Formula & Symmetry & Case & Method & Calculated optical absorption edge minus bandgap (with SOC) [eV] & Variation of the optical absorption onset with polarisation (SOC included) [eV] & Absorption coefficient at 589 nm with SOC [per μm] & Maximum theoretical photovoltaic efficiency of a 500 nm thick absorber layer including spin-orbit coupling [%] & Real part of the complex refractive index at 589 nm including spin-orbit effects & Birefringence Δn at 589 nm including spin-orbit coupling \\
\hline
rhombohedral Br3IrTe6 & R-3c & gap: HSE06, wavelength: 589, thickness: 500 & an independent-particle absorption spectrum with spin-orbit coupling (PBE, with HSE06's shift) & 0.28 & 0.05 & 16.55 & 23.3 & 4.73 & 0.669 \\
tetragonal LuNaO2 & I41/amd & gap: HSE06, wavelength: 589, thickness: 500 & an independent-particle absorption spectrum with spin-orbit coupling (PBE, with HSE06's shift) & 0.06 & 0.00 & 0.00 & 0.0 & 1.92 & 0.026 \\